Simulation summary

- LaAg3Si2 in P6/mmm, no. 191: PET-OMAD-S (machine-learned potential) bulk modulus B0 93 GPa